r2SCAN+rVV10 gives the etch step I(g) → I (on its neighbour Ge), with the surface's Ge-Ge (the named bond) parted, which frees GeI3 (the first reaction of I• near the Ge-Ge back bond of (*Ge)GeI3) on Ge(111), with one H on each top Ge atom (1.25 nm² cell) a new germanium–iodine bond length in the product of 2.61 angstrom.